Simulation summary

Within HSE, a Cr substitutional on Mn in strontium manganese fluoride (SrMn<sub>2</sub>F<sub>6</sub>) (space group #12) (1 out of 8) (remark: not the ground state) is found to have a theoretical widest gap near the Fermi level of 3.422 eV, a theoretical gap between filled and empty levels of 3.422 eV, a net spin moment of the cell of 39 μB and a largest spin moment on one atom of 4.412 μB.
The (100) surface of MgHg2Zn2Se5 (space group I-4m2) (6.2 Å film) was studied in HISS, where its theoretical band gap equals 2.33 eV.
The (110) surface of Hf3Cu (space group P4/mmm) (8.8 Å film) was studied in MS-PBEl (remark: doubtful), where its density of states within about 0.2 eV of the Fermi level equals 1.202 states/eV per atom.
Within GGA-PBEsol, a (001) film of ScZnIn2 (about 7 Å thick ({0001} on the underlying hexagonal axes)) is found to have a lattice constant a of 6.176 Å, a lattice constant b of 10.40 Å, a mean distance to the nearest neighbour of 2.902 Å and a height between the outermost atoms of 5.228 Å.